First-principles data

## RhPtO₄ (Pmmm)
DFT (PBE) results
maximum first-shell bond length around rhodium: 2.012 Å